First-principles data

monoclinic zirconia [P2$_1$/c, #14], fluorine-gallium pair (F$_\text{O}$–Ga$_\text{Zr}$), charge +1, spin 1/2, on the O site with 3 Zr at a mean 2.09 Å, about C1 symmetry, nucleus: F with 2 Zr at 2.10 to 2.12 Å and 1 Ga at 2.40 Å, part of the defect, 2.78 Å from the atom with the most spin
functional: hybrid DFT (HSE06)
remark: a lower, rearranged state exists; in a test radical the isotropic part was over 25% off the all-electron value
principal fluorine-19 hyperfine coupling closest to zero: 5.20 MHz
principal value of A(¹⁹F) with the second-largest magnitude: -7.09 MHz
largest-magnitude ¹⁹F HFC tensor principal component: -7.65 MHz
core spin-polarization component of the ¹⁹F isotropic HFCC: -0.83 MHz

beta-gallium oxide, fluorine-zinc pair (F$_\text{O}$–Zn$_\text{Ga}$), charge +1, spin 1/2, on the Ga site with 4 O at a mean 1.84 Å and the O site with 3 Ga at a mean 1.91 Å, about C1 symmetry, nucleus: F with 1 Zn at 2.02 Å and 2 Ga at 2.07 to 2.10 Å, part of the defect, 3.1 Å from the atom with the most spin
functional: hybrid DFT (HSE06)
remark: in a test radical the isotropic part was over 25% off the all-electron value
principal fluorine-19 hyperfine coupling closest to zero: 2.64 MHz
principal value of A(¹⁹F) with the second-largest magnitude: -7.32 MHz
largest-magnitude ¹⁹F HFC tensor principal component: -7.82 MHz
core spin-polarization component of the ¹⁹F isotropic HFCC: -1.21 MHz